First-principles data

A surface O atom (bonded to 3 Zr, and to Zr of the adsorbate; 0.9 Å below the adsorbate-free surface's top heavy atom) beside the adsorbed product of the step O-Zr(C5H5)(NMe2)2* → O-Zr(C5H5)(NMeCH2)* + HNMe2 (earlier: ZrCp(NMe2)3 binds at O-H and loses NMe2 as HNMe2) on ZrO2(-111) (monoclinic, hydroxylated, bridging OH at 4.5 nm⁻²) (at a coverage of 0.75/nm²) was studied in r2SCAN ΔSCF on r2SCAN+rVV10 geometries (remark: its lab check passed, but had no case like this; the product may have lower forms), where its E_B(O 1s) (adsorbate-free surface E_vac = 0, calibrated to one experimental line) equals 534.69 eV, its O 1s BE shift from the substrate signal equals 0.03 eV, its O 1s initial-state shift vs. the substrate line equals 0.11 eV and its screening component of the substrate-referenced oxygen 1s binding-energy shift equals -0.08 eV.